Computed values

Within r²SCAN+rVV10, monoclinic C12H8Cu2N4S3 [P2/c, No. 13] is found to have a stiffness coefficient c11 of 27.7 GPa, a stiffness coefficient c12 of 6.7 GPa, a stiffness coefficient c13 of 14.2 GPa, a stiffness coefficient c22 of 38.0 GPa, a stiffness coefficient c23 of 10.8 GPa and a stiffness coefficient c33 of 18.1 GPa. Within r2SCAN, rhombohedral Y3Ni2Al7 [R-3m, No. 166] is found to have a stiffness coefficient c11 of 184 GPa, a stiffness coefficient c12 of 47.6 GPa, a stiffness coefficient c13 of 56.4 GPa, a stiffness coefficient c33 of 200 GPa, a stiffness coefficient c44 of 78.2 GPa and a stiffness coefficient c14 of -5.0 GPa. monoclinic Sc2Ni2Ga [C2/c, No. 15] was studied in r2SCAN, where its stiffness coefficient c44 equals 37.2 GPa, its stiffness coefficient c55 equals 51.2 GPa, its stiffness coefficient c66 equals 49.7 GPa, its stiffness coefficient c15 equals -16.0 GPa, its stiffness coefficient c25 equals 9.9 GPa and its stiffness coefficient c35 equals -7.6 GPa. Within r2SCAN, monoclinic Ba2Ir2Ge2B [C2/m, No. 12] is found to have a stiffness coefficient c11 of 145 GPa, a stiffness coefficient c12 of 32.6 GPa, a stiffness coefficient c13 of 30.8 GPa, a stiffness coefficient c22 of 134 GPa, a stiffness coefficient c23 of 42.0 GPa and a stiffness coefficient c33 of 81.2 GPa. tetragonal FeRhIrPd [P4mm, No. 99] was studied in r2SCAN, where its stiffness coefficient c11 equals 417 GPa, its stiffness coefficient c12 equals 111 GPa, its stiffness coefficient c13 equals 180 GPa, its stiffness coefficient c33 equals 324 GPa, its stiffness coefficient c44 equals 131 GPa and its stiffness coefficient c66 equals 85.2 GPa. rhombohedral BaFe2Nb2(PO4)6 [R3, No. 146] was studied in r²SCAN+U, where its stiffness coefficient c11 equals 103 GPa, its stiffness coefficient c12 equals 7.0 GPa, its stiffness coefficient c13 equals 47.6 GPa, its stiffness coefficient c33 equals 160 GPa, its stiffness coefficient c44 equals 64.1 GPa and its stiffness coefficient c14 equals -11.2 GPa. Within r²SCAN+rVV10, triclinic C14H9CuN6S [P-1, No. 2] is found to have a stiffness coefficient c45 of 5.5 GPa, a stiffness coefficient c46 of -6.7 GPa and a stiffness coefficient c56 of -3.2 GPa. orthorhombic BaSrZn4 [Immm, No. 71] was studied in r2SCAN, where its stiffness coefficient c44 equals 11.7 GPa, its stiffness coefficient c55 equals 13.8 GPa and its stiffness coefficient c66 equals 13.9 GPa. Fe(SO4)F [C2/c] was studied in r²SCAN+U, where its stiffness coefficient c46 equals 0.5 GPa. triclinic Au3Sb2Te2 [P-1, No. 2] was studied in r²SCAN+rVV10, where its stiffness coefficient c11 equals 44.2 GPa, its stiffness coefficient c12 equals 58.1 GPa, its stiffness coefficient c13 equals 32.1 GPa, its stiffness coefficient c22 equals 107 GPa, its stiffness coefficient c23 equals 63.3 GPa and its stiffness coefficient c33 equals 61.2 GPa. SrMg2Zn6 [Immm] was studied in r2SCAN, where its stiffness coefficient c44 equals 28.6 GPa, its stiffness coefficient c55 equals 30.6 GPa and its stiffness coefficient c66 equals 35.7 GPa. Within r2SCAN, V3FeRu4 [R-3m] is found to have a stiffness coefficient c11 of 388 GPa, a stiffness coefficient c12 of 194 GPa, a stiffness coefficient c13 of 177 GPa, a stiffness coefficient c33 of 403 GPa, a stiffness coefficient c44 of 98.8 GPa and a stiffness coefficient c14 of -15.5 GPa. alpha-lithium gallate was studied in r2SCAN, where its stiffness coefficient c11 equals 361 GPa, its stiffness coefficient c12 equals 104 GPa, its stiffness coefficient c13 equals 41.4 GPa, its stiffness coefficient c33 equals 226 GPa, its stiffness coefficient c44 equals 56.1 GPa and its stiffness coefficient c14 equals -26.1 GPa. orthorhombic NiRu3Al4 [Pmmm, No. 47] was studied in r2SCAN, where its stiffness coefficient c44 equals 111 GPa, its stiffness coefficient c55 equals 134 GPa and its stiffness coefficient c66 equals 137 GPa. Within r2SCAN, La2PdAuGe2 [P-6m2] is found to have a stiffness coefficient c11 of 162 GPa, a stiffness coefficient c12 of 94.2 GPa, a stiffness coefficient c13 of 49.8 GPa, a stiffness coefficient c33 of 119 GPa and a stiffness coefficient c44 of 34.3 GPa. Within r2SCAN, cubic Nd3Cu3Sb4 [I-43d, No. 220] is found to have a stiffness coefficient c11 of 150 GPa, a stiffness coefficient c12 of 42.8 GPa and a stiffness coefficient c44 of 52.3 GPa. triclinic Ca4Al3CrSiBO14 [P1, No. 1] was studied in r²SCAN+U, where its stiffness coefficient c24 equals 0.7 GPa, its stiffness coefficient c25 equals 0.2 GPa, its stiffness coefficient c26 equals -1.8 GPa, its stiffness coefficient c34 equals 1.6 GPa, its stiffness coefficient c35 equals -0.8 GPa and its stiffness coefficient c36 equals 4.1 GPa. Within r2SCAN, monoclinic HfTaNiP [P21/m, No. 11] is found to have a stiffness coefficient c44 of 154 GPa, a stiffness coefficient c55 of 107 GPa, a stiffness coefficient c66 of 130 GPa, a stiffness coefficient c15 of -6.4 GPa, a stiffness coefficient c25 of 2.3 GPa and a stiffness coefficient c35 of 17.3 GPa. V2CoIrGe2 [Pm] was studied in r2SCAN, where its stiffness coefficient c46 equals 13.0 GPa. Within r²SCAN+U, triclinic ferrous pyrophosphate (Fe2P2O7) [P-1, No. 2] is found to have a stiffness coefficient c44 of 67.3 GPa, a stiffness coefficient c55 of 58.6 GPa, a stiffness coefficient c66 of 82.4 GPa, a stiffness coefficient c14 of -5.7 GPa, a stiffness coefficient c15 of 12.9 GPa and a stiffness coefficient c16 of 13.6 GPa. Within r2SCAN, tetragonal Ca2MnIr4Si3 [P-4m2, No. 115] is found to have a stiffness coefficient c11 of 246 GPa, a stiffness coefficient c12 of 108 GPa, a stiffness coefficient c13 of 124 GPa, a stiffness coefficient c33 of 229 GPa, a stiffness coefficient c44 of 59.0 GPa and a stiffness coefficient c66 of 85.2 GPa. Within r2SCAN, orthorhombic Y(CN2)F [Cmcm, No. 63] is found to have a stiffness coefficient c11 of 215 GPa, a stiffness coefficient c12 of 48.1 GPa, a stiffness coefficient c13 of 81.3 GPa, a stiffness coefficient c22 of 110 GPa, a stiffness coefficient c23 of 56.4 GPa and a stiffness coefficient c33 of 160 GPa. orthorhombic MnOSe [Pnma, No. 62] was studied in r²SCAN+rVV10, where its stiffness coefficient c11 equals 168 GPa, its stiffness coefficient c12 equals 36.1 GPa, its stiffness coefficient c13 equals 17.4 GPa, its stiffness coefficient c22 equals 180 GPa, its stiffness coefficient c23 equals 16.9 GPa and its stiffness coefficient c33 equals 40.4 GPa. monoclinic K2LiPO4 [C2/m, No. 12] was studied in r2SCAN, where its stiffness coefficient c46 equals -8.3 GPa. Within r²SCAN+rVV10, hexagonal Er6MnTe2 [P-62m, No. 189] is found to have a stiffness coefficient c11 of 108 GPa, a stiffness coefficient c12 of 51.3 GPa, a stiffness coefficient c13 of 39.1 GPa, a stiffness coefficient c33 of 88.1 GPa and a stiffness coefficient c44 of 51.1 GPa. Sr2NiSi2 [C2/m] was studied in r2SCAN, where its stiffness coefficient c46 equals 13.2 GPa. Within r2SCAN, AgS2 [Pa-3] is found to have a stiffness coefficient c11 of 92.1 GPa, a stiffness coefficient c12 of 51.3 GPa and a stiffness coefficient c44 of 21.8 GPa. Within r²SCAN+rVV10, monoclinic Zr5Te8 [C2/m, No. 12] is found to have a stiffness coefficient c46 of -6.9 GPa. orthorhombic ZnGa4Al5 [Pmmm, No. 47] was studied in r2SCAN, where its stiffness coefficient c11 equals 108 GPa, its stiffness coefficient c12 equals 60.9 GPa, its stiffness coefficient c13 equals 66.8 GPa, its stiffness coefficient c22 equals 99.2 GPa, its stiffness coefficient c23 equals 65.0 GPa and its stiffness coefficient c33 equals 91.7 GPa. Within r2SCAN, ScIn2F6 [P-1] is found to have a stiffness coefficient c11 of 66.2 GPa, a stiffness coefficient c12 of 37.8 GPa, a stiffness coefficient c13 of 21.3 GPa, a stiffness coefficient c22 of 68.5 GPa, a stiffness coefficient c23 of 33.5 GPa and a stiffness coefficient c33 of 47.5 GPa. tetragonal Y2Pd4GaAl3 [P-4m2, No. 115] was studied in r2SCAN, where its stiffness coefficient c11 equals 146 GPa, its stiffness coefficient c12 equals 83.5 GPa, its stiffness coefficient c13 equals 114 GPa, its stiffness coefficient c33 equals 136 GPa, its stiffness coefficient c44 equals 37.3 GPa and its stiffness coefficient c66 equals 20.6 GPa. orthorhombic La2Mg4NiCu [Amm2, No. 38] was studied in r2SCAN, where its stiffness coefficient c44 equals 25.6 GPa, its stiffness coefficient c55 equals 32.0 GPa and its stiffness coefficient c66 equals 48.8 GPa.